Computed values

Ra2ZrSnO6 [Fm-3m, cubic], biaxially strained by +2% in the (001) plane
functional: DFT-PBEsol
static dielectric constant: 29.2

Ag2CdGeTeSe3 [Cm, monoclinic]
functional: DFT (r2SCAN)
max. Γ phonon freq. (computed cell): 260.1 cm⁻¹
energy of mixing ΔE_mix (reference states: Ag2CdGeTe4 and Ag2CdGeSe4, both in space group I-42m): 6.257 meV/atom

RuPtO4 [Cmmm, orthorhombic], external pressure of 6 GPa
functional: DFT (r2SCAN)
largest Ru–ligand distance in the first coordination shell: 1.968 Å
dilatation ΔV/V: -2.120 %

Ta2PtCu3 [R-3m, rhombohedral]
functional: PET-MAD-S 1.6 (machine-learned potential)
remark: without LO-TO splitting
top zone-centre optical mode: 346 cm⁻¹